First-principles data

1. In2Sn (space group Fm-3m), lattice parameters set to In2Ge values: DFT (r2SCAN) ⟨vF⟩ 9.665 10⁵ m/s
2. hcp Mg (space group P63/mmc): DFT (LDA) ⟨vF⟩ 10.49 10⁵ m/s